{"compound": "PtGe2Te2I4", "space_group": "P-3m1", "system": "(0001) surface", "method": "r²SCAN+rVV10", "surface energy [J/m²]": 0.1}
{"compound": "Mg34SiTe36", "space_group": "Pm", "system": "(010) surface", "method": "r²SCAN+rVV10", "surface energy [J/m²]": 0.5}
{"compound": "NiHf15O32", "space_group": "P1", "system": "(10-1) surface, no spin", "method": "r²SCAN", "remark": "may be polar", "surface energy [J/m²]": 1.7}
{"compound": "ScVO3", "space_group": "R-3", "system": "(11-23) surface", "method": "r²SCAN", "surface energy [J/m²]": 1.5}
{"compound": "ZnHPTeO6", "space_group": "P21", "system": "(100) surface", "method": "r²SCAN+rVV10", "surface energy [J/m²]": 0.5}
{"compound": "Ga2SiSe5", "space_group": "C2221", "system": "(100) surface", "method": "r²SCAN+rVV10", "surface energy [J/m²]": 0.1}
{"compound": "iron monoaluminide", "space_group": "Imma", "system": "(112) surface", "method": "r²SCAN", "surface energy [J/m²]": 1.8}
{"compound": "Ga2GeTe2", "space_group": "P-3m1", "system": "(10-13) surface", "method": "r²SCAN+rVV10", "remark": "perhaps lowered by a distortion", "surface energy [J/m²]": 0.7}